At the DFT-r2SCAN level, Dy4Pd5Bi4 [P-43m] shows a V/N of 23.5 Å^3/atom.
According to Slack's formula on r2SCAN's elastic constants, CsNaZrF6 [F-43m] has a Slack-model lattice thermal conductivity κL at 300 K of 1.3 W m⁻¹ K⁻¹.
According to r2SCAN+rVV10, NaGe2As2 [R-3m] has a formation energy per atom of -0.20 eV per atom.
According to optB86b-vdW, LiAg2 [P-3m1] has a V/N of 16.4 Å^3/atom.
At the r2SCAN+rVV10 level, ordered Ga0.5Al0.5F3 [Imma] (remark: without LO-TO splitting) shows a highest-frequency Γ mode without LO–TO splitting of 654 cm-1.
At the DFT-HSE06 level, AgFeSe2 [Pmc2_1] shows a computed Eg^dir of 1.63 eV.
According to DFT-r2SCAN, ordered Hf0.5Ti0.5O2 [Pca2_1] has a net spin moment of 0.00 μB per atom.
According to r2SCAN+rVV10, ZrOSe [Pnma] has a mass density of 5.64 g/cc and a cohesive energy per atom of 6.49 eV per atom.
According to DFT-HSE06, Ba2TiPoO6 [R-3] has a V/N of 14.6 Å^3/atom.
According to DFT-r2SCAN, LuBi(PO4)2 [P3221] has a V/N of 14.4 Å^3/atom.
At the DFT-r2SCAN level, L12 ScAl3 shows an electrical resistivity due to phonon scattering at 300 K in the direction of highest conductivity, calculated with r²SCAN of 6.29 micro-ohm cm, a r2SCAN electrical resistivity anisotropy ratio (max/min) of 1, a Ziman resistivity ρe-ph at T = 77 K (r²SCAN) of 0.45 micro-ohm cm, a r2SCAN phonon-limited TCR at 300 K of 0.41 % per K, a Drude relaxation time at 300 K of 22.1 fs and a Drude plasma frequency calculated with r2SCAN of 5.93 eV.
At the DFT-r2SCAN level, Cs2CaSiO4 [P2_1/m] shows a V/N of 18.7 Å^3/atom.
According to DFT-r2SCAN, Li3PS4 [I-43m] has a computed VBM–CBM gap of 2.39 eV.
At the DFT-r2SCAN level, AgI3 [P-6m2] shows a formation energy per atom of -0.05 eV per atom.
According to DFT-r2SCAN, TaW2H8 [P4/mmm] has a formation energy per atom of 0.12 eV per atom.
According to r2SCAN, for one domain at 0 K, CsNbMoO6 [P4_1] has an absolute c-axis piezoelectric strain coefficient d33 of 30.2 pC/N.